Compound & Case & Functional & Remark & Result \\
\hline
amorphous-phase InGaZnO4 & In atom (bonded to 6 O; 2.89 Å from the defect) at an O vacancy holding one H (charge -1; as H on metal; the missing O was bonded to 2 Ga and 1 Zn; nearest metals Ga at 1.5 Å, Ga at 1.5 Å, Zn at 2.0 Å, Zn at 3.8 Å and In at 3.8 Å) & DFT (r2SCAN) & not checked against measurements; a learned potential made the glass; metals trap two of the electrons, and in HSE06 such forms are almost never as stable as charge +1; without the cell's charged background, about 0.2 eV higher per unit of positive charge; with the core hole its sign may differ & initial-state In 1s core-level binding energy shift relative to the In average in the defect-free film -0.14 eV; In 1s binding energy shift in the initial-state approximation, relative to the same atom without the defect 0.02 eV \\
In-Ga-Zn oxide (amorphous, 2:1:2 metal atomic ratio) & In atom (neighbours O at 2.04, 2.09, 2.09 and 2.10 Å; nearest metal Zn at 3.18 Å), pristine structure from quench run 5 & DFT (r2SCAN) & not checked against measurements; a learned potential made the glass & initial-state In 1s core-level binding energy shift relative to the In average in the defect-free film 0.50 eV \\
non-crystalline In-Zn oxide of metal composition In:Zn = 5:1 & In atom (bonded to 6 O; 2.73 Å from the defect) at an O vacancy holding two H (charge +2; as one H on metal and a hydroxyl; the missing O was bonded to 2 In and 1 Zn; nearest metals Zn at 1.9 Å, In at 2.3 Å, In at 2.5 Å, Zn at 2.7 Å and In at 3.4 Å) & DFT (r2SCAN) & not checked against measurements; a learned potential made the glass; without the cell's charged background, about 0.2 eV higher per unit of positive charge; with the core hole its sign may differ & initial-state In 1s core-level binding energy shift relative to the In average in the defect-free film 0.09 eV; In 1s binding energy shift in the initial-state approximation, relative to the same atom without the defect 0.22 eV \\
amorphous In-Ga oxide (In:Ga = 3:1) & In atom (with a share of the trapped electrons; neighbours O at 2.24, 2.25, 2.30 and 2.33 Å; nearest metal In at 3.01 Å; 1.65 Å from the defect) at an O vacancy (charge 0; the missing O was bonded to 3 In and 1 Ga; nearest metals In at 1.7 Å, In at 2.0 Å, Ga at 2.4 Å, In at 2.7 Å and In at 3.6 Å) & DFT (r2SCAN) & not checked against measurements; a learned potential made the glass; with the core hole its sign may differ & initial-state In 1s core-level binding energy shift relative to the In average in the defect-free film 0.56 eV; In 1s binding energy shift in the initial-state approximation, relative to the same atom without the defect 0.29 eV \\